1. AlSb (F-43m), Si on Al's site, charge -1, Si relaxed off the site, like an interstitial beside a vacancy, no free-carrier scattering, 1e20 defects/cm³: PBEsol (partly with r2SCAN force constants) + T-matrix and Boltzmann transport (remark: the same calculation in r2SCAN missed its lab check on dopants that give free carriers; from a small supercell, whose images affect the defect strongly) mean phonon-defect scattering rate from the mass change alone (0.5 THz) 6.9e-06 ns⁻¹, mean phonon-defect scattering rate from the mass change alone (1 THz) 0.00015 ns⁻¹, mean phonon-defect scattering rate from the mass change alone (1.5 THz) 0.0023 ns⁻¹, mean phonon-defect scattering rate from the mass change alone (2 THz) 0.0081 ns⁻¹, mean phonon-defect scattering rate from the mass change alone (3 THz) 0.0031 ns⁻¹
2. B4 ZnO, Mo_Zn, q = +2, S = 2/2, without phonon–carrier scattering, n_def = 1×10²⁰ cm⁻³: r2SCAN + T-matrix and Boltzmann transport (remark: this method missed its lab check on dopants that give free carriers; leaves out scattering by the defect's spin or reorientation; rough, as an atom is too loosely held to be harmonic; its structure depends on the supercell's size) mean phonon-defect scattering rate from the mass change alone (1.5 THz) 0.26 ns⁻¹, mean phonon-defect scattering rate from the mass change alone (2 THz) 1.2 ns⁻¹, mean phonon-defect scattering rate from the mass change alone (3 THz) 11 ns⁻¹, mean phonon-defect scattering rate from the mass change alone (4 THz) 9.2 ns⁻¹
3. ZnInGaO4 (R3m), Ta on Ga's site, ordered model, charge +2, no free-carrier scattering, 1e20 defects/cm³: PBEsol (partly with r2SCAN force constants) + T-matrix and Boltzmann transport (remark: the same calculation in r2SCAN missed its lab check on dopants that give free carriers; the real, disordered material conducts heat much less well) mean phonon-defect scattering rate from the mass change alone (4 THz) 37 ns⁻¹
4. w-InN, substitutional vanadium on the indium site, charge +2, defect conc. 1E20 cm-3, w/o free-carrier scattering: HSE06 (partly with r2SCAN force constants) + T-matrix and Boltzmann transport (remark: the same calculation in r2SCAN missed its lab check on dopants that give free carriers; the change in the bonds probably reaches beyond the atoms calculated; from a small supercell, whose images affect the defect strongly) mean phonon-defect scattering rate from the mass change alone (0.5 THz) 0.0054 ns⁻¹, mean phonon-defect scattering rate from the mass change alone (1 THz) 0.084 ns⁻¹, mean phonon-defect scattering rate from the mass change alone (1.5 THz) 0.41 ns⁻¹, mean phonon-defect scattering rate from the mass change alone (2 THz) 1.3 ns⁻¹, mean phonon-defect scattering rate from the mass change alone (3 THz) 12 ns⁻¹, mean phonon-defect scattering rate from the mass change alone (4 THz) 33 ns⁻¹
5. Si-I, Ba_Si, 1E20 defects/cm3, defect charge +1 e, 1 unpaired e⁻, Ba relaxed away from the ideal site, free-carrier scattering not included: r2SCAN + T-matrix and Boltzmann transport (remark: this method missed its lab check on dopants that give free carriers; leaves out scattering by the defect's spin or reorientation; rough, as an atom is too loosely held to be harmonic) mean phonon-defect scattering rate from the mass change alone (1 THz) 0.49 ns⁻¹, mean phonon-defect scattering rate from the mass change alone (1.5 THz) 3.6 ns⁻¹, mean phonon-defect scattering rate from the mass change alone (2 THz) 23 ns⁻¹, mean phonon-defect scattering rate from the mass change alone (3 THz) 320 ns⁻¹, mean phonon-defect scattering rate from the mass change alone (4 THz) 86 ns⁻¹, mean phonon-defect scattering rate from the mass change alone (6 THz) 65 ns⁻¹